substitutional C on an O site with added F near the amorphous Al2O3/amorphous InGaZnO4 interface, at a depth of 1.2 Å in amorphous InGaZnO4 from interface 1
functional: HSE06
remark: one site in one model; shallow levels aren't counted; includes a wider rearrangement of the stack; its depth differs with its charge
charge state stable throughout the band gap of amorphous InGaZnO4: 5 e

an O vacancy near the interface of amorphous SiO2 on amorphous InGaZnO4 (model 2), 3.2 Å into the amorphous InGaZnO4 from interface 1
functional: HISS
remark: one site in one model; shallow levels aren't counted; the defect moves or rebonds away from this site; a lower structure may be missing
charge state stable throughout the band gap of amorphous InGaZnO4: 2 e